{"formula": "Cu3SbS4", "sg": "No. 31", "case": "Zn_Cu (site 1 of 2), 1 in 12", "xc": "HSE06 hybrid DFT", "substitution energy E_sub [eV]": -0.06}